HSE06 on r2SCAN geometries predicts that a Zn atom (bonded to 4 O at 1.92 to 2.09 Å) in a-InGaZnO4 obtained at a quenching rate of 3 K ps⁻¹ (defect-free, quenched sample 4) (remark: such values missed their lab check; a learned potential made the glass) has a C_Q(⁶⁷Zn) of -26.0 MHz.